First-principles data

hydroxylated (101) face of α-cristobalite SiO$_2$ with 4.9 OH nm⁻² present as single silanols, band of the O-H stretch of weakly hydrogen-bonded OH bonded to Si (the higher in wavenumber of 2 such; 2 modes per cell) at the reacting site before the step O-HfCl3* + glycol → O-HfCl2(OCH2CH2OH)* + HCl (earlier: HfCl4 binds at O-H and loses Cl as HCl), 1.6 nm² cell
functional: r²SCAN+rVV10
average interatomic distance in the bonds that stretch: 0.963 Å
interatomic force constant along the bond axis, from the Cartesian Hessian: 49.1 eV/Å²
H···Cl/O H-bond length: 2.54 Å